{"compound": "GeSi3O8", "space_group": "P2/m, #10", "method": "DFT (PBE)", "minimum first-shell distance around Si [Å]": 1.782, "longest Si–neighbour distance in the first coordination sphere [Å]": 1.834}
{"compound": "Si7C4Ge3", "space_group": "Cm", "method": "DFT (PBE)", "minimum first-shell distance around Si [Å]": 1.904, "longest Si–neighbour distance in the first coordination sphere [Å]": 2.029}
{"compound": "CSi9", "space_group": "Cm", "method": "r2SCAN meta-GGA", "minimum first-shell distance around Si [Å]": 1.925, "longest Si–neighbour distance in the first coordination sphere [Å]": 2.377}
{"compound": "CoNi3Si8 (cobalt nickel silicide)", "space_group": "C2/m, #12", "method": "DFT-LDA", "minimum first-shell distance around Si [Å]": 2.278, "longest Si–neighbour distance in the first coordination sphere [Å]": 2.671}
{"compound": "PtCoNi2Si4", "space_group": "Pm", "method": "DFT (PBEsol)", "minimum first-shell distance around Si [Å]": 2.226, "longest Si–neighbour distance in the first coordination sphere [Å]": 2.592}
{"compound": "Ti2PtNiSi4 (titanium platinum nickel silicide)", "space_group": "Pm, #6", "method": "DFT (PBE)", "minimum first-shell distance around Si [Å]": 2.382, "longest Si–neighbour distance in the first coordination sphere [Å]": 2.959}
{"compound": "GeSi9", "space_group": "Cm", "method": "DFT (PBEsol)", "minimum first-shell distance around Si [Å]": 2.351, "longest Si–neighbour distance in the first coordination sphere [Å]": 2.405}
{"compound": "Sn2Si3 (tin silicide)", "space_group": "Cm, #8", "method": "r2SCAN meta-GGA", "minimum first-shell distance around Si [Å]": 2.373, "longest Si–neighbour distance in the first coordination sphere [Å]": 2.625}